Computed values

c-Si, lithium–gold complex (Li<sub>i</sub>–Au<sub>Si</sub>), charge -1, spin 1/2, about C1 symmetry, nucleus: Si with 3 Si at 2.34 to 2.37 Å, 1 Au at 2.44 Å and 1 Li at 2.71 Å, with the most spin; HSE06 (remark: the isotropic part lacks core polarization); isotropic ²⁹Si hyperfine parameter A<sub>iso</sub>: -181 MHz; ²⁹Si anisotropic hyperfine parameter b (with A∥ = a + 2b): -30.2 MHz
4H-SiC, nitrogen–magnesium complex (NC–MgSi), 4H polytype, charge 0, spin 1/2, on the hexagonal site of C and the quasi-cubic site of Si, about C1 symmetry, nucleus: Si with 4 C at 1.85 to 1.88 Å, 1.85 Å from the atom with the most spin, mean of 2 alike; DD-PBE0 on HSE06 geometries (remark: the isotropic part lacks core polarization); isotropic ²⁹Si hyperfine parameter A<sub>iso</sub>: 24.0 MHz; ²⁹Si anisotropic hyperfine parameter b (with A∥ = a + 2b): -0.70 MHz
Si2N2O [Cmc21], Sc on Si's site, charge +1, spin 1, about C1 symmetry, nucleus: Si with 1 O at 1.61 Å and 3 N at 1.71 to 1.75 Å, 1.75 Å from the atom with the most spin; HSE06 (remark: the isotropic part lacks core polarization); isotropic ²⁹Si hyperfine parameter A<sub>iso</sub>: 14.1 MHz; ²⁹Si anisotropic hyperfine parameter b (with A∥ = a + 2b): -0.19 MHz
zinc-blende Si<sub>0.5</sub>Ge<sub>0.5</sub>, cobalt substituting for silicon (CoSi), an ordered alloy, charge 0, spin 1/2, about C3v symmetry, nucleus: Si with 4 Ge at 2.39 to 2.40 Å, 3.92 Å from the atom with the most spin, mean of 3 alike; r2SCAN on HSE06 geometries (remark: may be spin-contaminated; the isotropic part lacks core polarization); isotropic ²⁹Si hyperfine parameter A<sub>iso</sub>: -5.47 MHz; ²⁹Si anisotropic hyperfine parameter b (with A∥ = a + 2b): 0.28 MHz
hafnon (HfSiO<sub>4</sub>), vacancy–titanium complex (VO–TiHf), charge -2, spin 1, about Cs symmetry, nucleus: Si with 4 O at 1.58 to 1.65 Å, 3.16 Å from the atom with the most spin; HSE06 (remark: the isotropic part lacks core polarization); isotropic ²⁹Si hyperfine parameter A<sub>iso</sub>: -5.92 MHz; ²⁹Si anisotropic hyperfine parameter b (with A∥ = a + 2b): -0.48 MHz
beta-Si<sub>3</sub>N<sub>4</sub>, palladium substituting for silicon (PdSi), charge -3, spin 1/2, about C1 symmetry, nucleus: Si with 4 N at 1.65 to 1.77 Å, 3.22 Å from the atom with the most spin; PBEsol on HSE06 geometries (remark: the isotropic part lacks core polarization); isotropic ²⁹Si hyperfine parameter A<sub>iso</sub>: 5.76 MHz; ²⁹Si anisotropic hyperfine parameter b (with A∥ = a + 2b): -1.33 MHz
alpha-quartz SiO2 [P3221], Al on Si's site next to interstitial Li, charge +1, spin 1/2, about C1 symmetry, nucleus: Si with 4 O at 1.59 to 1.69 Å, 1.69 Å from the atom with the most spin; PBEsol on HSE06 geometries (remark: HSE06, which gave the structure, may spread the hole too far; the isotropic part lacks core polarization); isotropic ²⁹Si hyperfine parameter A<sub>iso</sub>: 21.2 MHz; ²⁹Si anisotropic hyperfine parameter b (with A∥ = a + 2b): 0.17 MHz